Simulation summary

Task: estimate the r2SCAN+rVV10 with HSE06 band edges result for the point defect Cd(Te) in wurtzite cadmium telluride.
Answer: unpaired electron number in the q = +2 state 0.00, unpaired electron number in the q = +1 state 1, unpaired electron number in the q = 0 state 0.00 and unpaired electron number in the q = -1 state 1

Q: What does r2SCAN+rVV10 with HSE06 band edges give for the point defect V(H) in C16H10Cl4O6Zn (space group P-1, no. 2) (2i site, fractional coordinates 0.5, 0.63, 0.51, in equilibrium with the competing phases the host would decompose into)?
A: The energy of defect formation with the Fermi level at the gap centre is 1.18 eV.

Q: What does HSE06 on a learned potential's paths give for Y vacancy migration in YSb3O9 (space group P21/m, no. 11) (ion charge: 3, path: the easiest)?
A: The migration energy barrier is 3.78 eV.

Task: estimate the r2SCAN result for the (001) surface of Sr2Au4GaSi3 (space group P-4m2) (ending in Au over GaSi).
Answer: workfunction 4.71 eV

Task: estimate the r2SCAN result for the (211) surface of La5Sn3 (space group I4/mcm) (ending in La over La and La).
Answer: m_loc of the uppermost La sites 0.42 Bohr magnetons

Task: estimate the HSE06 result for the point defect V(Ge) in MgGeTeO6 (space group P-31c, no. 163).
Answer: E(2−/3−) - E_VBM 3.46 eV, E_CBM - E(2−/3−) 1.27 eV, E(3−/4−) - E_VBM 3.56 eV and E_CBM - E(3−/4−) 1.17 eV

Q: What does r2SCAN with HSE06 band edges give for interstitial S in Zn2TeS (space group Cm) (in the growth that favours it most) (remark: further charges may be stable)?
A: The energy of defect formation with the Fermi level at the gap centre is 2.48 eV.

Q: What does r2SCAN give for Mg on Sc's site next to a vacancy of O in cubic Sc2O3 (space group Ia-3)?
A: The lowest energy found relative to the nearest-neighbour configuration for defects 3.68 Å apart in charge state +1 is 0.62 eV, the lowest energy found relative to the nearest-neighbour configuration for defects 3.9 Å apart in charge state +1 is 0.58 eV, the lowest energy found relative to the nearest-neighbour configuration for defects 4.16 Å apart in charge state +1 is 0.65 eV, the lowest energy found relative to the nearest-neighbour configuration for defects 4.17 Å apart in charge state +1 is 0.64 eV, the lowest energy found relative to the nearest-neighbour configuration for defects 4.18 Å apart in charge state +1 is 0.60 eV and the lowest energy found relative to the nearest-neighbour configuration for defects 4.2 Å apart in charge state +1 is 0.58 eV.

Task: estimate the r2SCAN+rVV10 with HSE06 band edges result for the point defect Br(S) in Ga2TeS4 (space group I4/m, no. 87) (remark: further charges may be stable).
Answer: unpaired electron number in the q = +1 state 0.00, unpaired electron number in the q = 0 state 1 and unpaired electron number in the q = -1 state 0.00

Q: What does r2SCAN+rVV10 give for the neutral point defect V(S) in SnSr2S4 (space group Ama2, no. 40) (8c site (0.05, 0.27, 0.16), under S-rich conditions)?
A: The formation energy is 1.87 eV.

Task: estimate the r2SCAN+U result for a (10-1) slab of double perovskite WCoCa2O6 (outermost layer O, subsurface O).
Answer: m_loc of the uppermost Co sites 2.47 Bohr magnetons

Task: estimate the r2SCAN+rVV10 result for InScSe2 (space group R3m, no. 160).
Answer: mean atomic volume 25.1 Å³ per atom